MS-PBEl run on (100)-oriented Mg8Bi surface in I4/mmm, 9.7 Å thick (remark: doubtful: it includes the strain energy of another functional's geometry) finished: surface energy = 0.70 J m-2
r2SCAN+SOC run on ScHf5N6 in C2/m, neutral N vacancy (site 1 of 2), 36-atom cell, from the pure elements (remark: doubtful: it includes the strain energy of another functional's geometry) finished: formation energy = 3.66 eV
GGA-PBEsol run on ZnAl2Se2S2 in P-42m (remark: doubtful) finished: average nearest-neighbor distance = 2.342 Å
r²SCAN run on SnSi8C in Cm, neutral vacancy on the Si sublattice (V_{Si}) (site 1 of 8), 30-atom supercell finished: mean radial displacement of the defect's first coordination shell (positive outward) = 0.510 Å, maximum atomic displacement in the host lattice = 0.745 Å
v2-sregTM run on (11-20)-oriented Ba2AgAuAs2 surface in P-6m2, 9.1 Å thick finished: theoretical minimum direct band gap = 0.520 eV
HISS run on Nb4Sn3 in I4/mmm, neutral Nb vacancy (10-fold site), 35-atom cell finished: DOS within ~0.4 eV of E_F = 0.408 states/eV per atom
HSE run on (110)-oriented SrLa4Se5 surface in I4/mmm, 9.1 Å thick finished: workfunction = 2.16 eV
r²SCAN run on La2Ru2GeSi in P4mm, neutral antisite Ge on the Si sublattice (Ge_{Si}), 24-site supercell, all Δμ = 0 relative to the elemental phases finished: formation energy = 0.29 eV
PET-OMAD-S (machine-learned potential) run on YAg2Al2 in P4/nmm (remark: without LO-TO splitting) finished: ω_max(Γ) = 335 1/cm
rev-vdW-DF2 run on SnGeSSe in P21/m, sheet, 1 layer finished: E_vac − E_VBM = 4.95 eV
r²SCAN run on BeHgGeSe4 in I-4, Ga dopant on a Ge site (Ga_{Ge}), substitution level 1/5 finished: theoretical largest eigenvalue gap in the neighborhood of the Fermi level = 1.251 eV, theoretical ε(lowest unoccupied) − ε(highest occupied) = 0.000 eV
MACE-MPA-0 (machine-learned potential) run on TaNbP2 in Pc finished: K_0 = 214 GPa
DSH run on RbFeS2 in Immm, Ni substituting for Fe, 1 in 8 finished: theoretical ε(lowest unoccupied) − ε(highest occupied) = 1.505 eV, net spin magnetic moment per cell = 2 μB, maximum spin magnetic moment on a single atom = 4.113 μB
GGA-PBEsol run on Nb6MoCr in I4/mmm (remark: without LO-TO splitting) finished: ω_max(Γ) = 260 1/cm
TPSSh run on magnesium cyanamide in R-3m finished: theoretical largest eigenvalue gap in the neighborhood of the Fermi level = 4.822 eV, theoretical ε(lowest unoccupied) − ε(highest occupied) = 4.822 eV
mBEEF run on AlNbC2 in R-3m, (10-10) surface, 9.0 Å film finished: DOS within ~0.2 eV of E_F = 0.307 states/eV per atom